Calculated properties

dhcp Pd (P63/mmc), -0.8% uniaxial strain along [11-20] by MACE-MPA-0 (machine-learned potential) (remark: without LO-TO splitting) => highest Γ-point phonon frequency 200 1/cm
Cs2LaBiSe4 (P2/m) by PBEsol+D3(BJ) => volume 32.6 Å³/atom
GaAl3BAs5 (No. 160), biaxially strained by -1.5% in the (0001) plane by PET-MAD-S 1.6 (machine-learned potential) (remark: without LO-TO splitting) => highest Γ-point phonon frequency 619 1/cm
Ga3Al2P3As2 (No. 44) by MACE-MPA-0 (machine-learned potential) => Debye temperature from elastic constants 391.0 K
Rb2HfBr4I2 (C2/m) by DFT-r2SCAN => Debye temperature from elastic constants 87.06 K
Ga3B4As7 (No. 160) by DFT-PBEsol => incompressibility 97 GPa
SnFBr (No. 12), pressure: 8 GPa by r2SCAN+rVV10 => volume 18.7 Å³/atom
CaPd3B (No. 99) by optPBE-vdW => electronic DOS in a window of about ±0.2 eV centered on the Fermi energy 0.370 states/eV per atom
In3GaP3Sb (No. 25) by PET-OMAD-S (machine-learned potential) => volume 25.9 Å³/atom
Ge2Si (No. 141) by PBEsol on HSE06 bands + spin-orbit coupling => one-third of the trace of the electron mobility tensor at 300 K 944.1 cm²/(V s), μn (⊥ c, T = 300 K) 1074 cm²/(V s), c-axis component of the electron mobility tensor at 300 K 685.2 cm²/(V s), hole mobility μh at 300 K (averaged over directions) 1915 cm²/(V s), hole mobility in the ab plane at 300 K 1955 cm²/(V s), c-axis μp at 300 K 1836 cm²/(V s)
Mg4NbPN6 (No. 8) by optPBE-vdW => calculated band gap 2.32 eV
CsBaN3O6 (No. 146) by DFT-PBEsol => ε(0) 7.4